Calculations on NbS2 [R-3m] (uniaxial strain ε = -2% along [11-20]) with r²SCAN+rVV10 yield a density of states within about 0.2 eV of the Fermi energy of 0.577 states/eV per atom, an average vF of 4.576 10⁵ m/s, a strain energy Es of 3.534 meV atom⁻¹ and a uniaxial stress σ (positive in tension) of -2.904 GPa.